Compound  System  Theory  Remark  Dissociation energy at 0 K [eV]
formation of the F⁺ fragment ion from gaseous SbOF⁺ by neutral loss of SbO  -  ωB97M-V//ωB97X-D3(BJ)  not checked against measurements  11.82
gas-phase dissociation Co(NH2)(chd)⁻ → Co(chd)⁻ + NH2  chd: 1,3-cyclohexadiene  ωB97M-V//ωB97X-D3(BJ)  not checked against measurements; a ground state's spin is unsure  3.66
Cl⁻ + SiClBr dissociation channel of isolated SiCl₂Br⁻  -  ωB97M-V//ωB97X-D3(BJ)  not checked against measurements  2.24
gas-phase dissociation AsHPh⁺ → AsH + Ph⁺  -  ωB97M-V//ωB97X-D3(BJ)  not checked against measurements  3.58
gas-phase dissociation RhCp(NH3)⁺ → RhCp⁺ + NH3  -  ωB97M-V//ωB97X-D3(BJ)  not checked against measurements  1.86
gas-phase dissociation Hf(EtCp)⁺ → Hf + EtCp⁺  -  ωB97M-V//ωB97X-D3(BJ)  not checked against measurements; a ground state's spin is unsure; spin-contaminated; an atom's spin-orbit lowering may be too small  6.25
gas-phase dissociation CF3C≡CF⁺ → C3F3⁺ + F  parent molecule: tetrafluoropropyne  ωB97M-V//ωB97X-D3(BJ)  not checked against measurements  1.51
I⁻ + ZnBr dissociation channel of isolated ZnBrI⁻  -  ωB97M-V//ωB97X-D3(BJ)  not checked against measurements  1.51